DFT results

CdCl2-type NiCl₂, under biaxial strain of -3% in the (0001) plane, other dimensions fixed by vdW-DF-C09 => softest optical mode frequency at q = 0 (negative if unstable) 186.5 cm-1
Nb₃V₃SnGe in Pmm2, -1.6% [010] uniaxial strain by DFT-PBE => calculated energy band gap 0.0 eV
Sc₄YN₅ in I4/mmm by PET-MAD-S 1.6+D3(BJ) (machine-learned potential) => C44 157.9 GPa, Poisson's ratio (Hill) 0.167, vL (polycrystal) 9.137 km s⁻¹, S-wave velocity of the polycrystalline material 5.779 km s⁻¹, Debye temperature ΘD from the average sound velocity 829.8 K
ordered InP₀.₅Sb₀.₅ in P4̄m2, at p = 3 GPa by DFT-PBE => volume per atom 29 Å3/atom